Computed values

RuFeLiO4 in Imma, No. 74 | r²SCAN+U | formation energy from the elements -1.61 eV/atom
FeNaCl4 in Cmcm, No. 63 | r²SCAN+rVV10 | formation energy from the elements -1.49 eV/atom
CsNa4Cl5 in Pmmn | r²SCAN+rVV10 | formation energy from the elements -2.13 eV/atom
Zr5Cs2Xe3S10 in C2/m, No. 12 | DFT (r2SCAN) | formation energy from the elements -1.54 eV/atom
BiAsPoO2 in P2_1/c, No. 14 | r²SCAN+rVV10 | formation energy from the elements -0.82 eV/atom
Be3Sc2C3 in P3m1, No. 156 | DFT (r2SCAN) | formation energy from the elements -0.47 eV/atom
NiVP in Pnma, No. 62 | DFT-PBE | formation energy from the elements -0.78 eV/atom
IrMnAs in Pnma, No. 62 | DFT (r2SCAN) | formation energy from the elements -0.33 eV/atom
Ta4FeTe4 in Ibam, No. 72 | r²SCAN+rVV10 | formation energy from the elements -0.38 eV/atom
Nd2La3Sb3 in P6_3/mcm, No. 193 | DFT-PBE | formation energy from the elements -0.99 eV/atom
K2ZrSnS4 in P2/c | r²SCAN+rVV10 | formation energy from the elements -1.44 eV/atom
MoAlSi in Fdd2 | DFT (r2SCAN) | formation energy from the elements -0.39 eV/atom
LiNbO3-type TiFeO3 | r²SCAN+rVV10 | formation energy from the elements -2.58 eV/atom [observed: TiFeO3 (ilmenite, R-3): formation enthalpy = -2.584 eV/atom (298 K)]
YP5 in P21/m | r²SCAN+rVV10 | formation energy from the elements -0.66 eV/atom
SnNaKSb2 in I-4m2, No. 119 | HSEsol | formation energy from the elements -0.32 eV/atom
BiRhRuMg in F-43m, No. 216 | DFT (r2SCAN) | formation energy from the elements -0.09 eV/atom
ZnBaAsF in P4/nmm, No. 129 | r²SCAN+rVV10 | formation energy from the elements -2.14 eV/atom
NbAcBa2O6 in R-3, No. 148 | DFT (r2SCAN) | formation energy from the elements -3.24 eV/atom
Mg2CaF6 in P-31m, No. 162 | DFT (r2SCAN) | formation energy from the elements -3.95 eV/atom
Ni3Te2S2 in R-3c, No. 167 | DFT (r2SCAN) | formation energy from the elements -0.24 eV/atom
ZnOs2Ti6 in I4/mmm, No. 139 | r²SCAN+rVV10 | formation energy from the elements -0.41 eV/atom
LiAlS2 in Pna21 | DFT (r2SCAN) | formation energy from the elements -1.48 eV/atom
Sc2Ti3Co9Al5 in R3m | DFT-PBE | formation energy from the elements -0.54 eV/atom
PtK2As2 in Cmcm, No. 63 | HSEsol | formation energy from the elements -0.59 eV/atom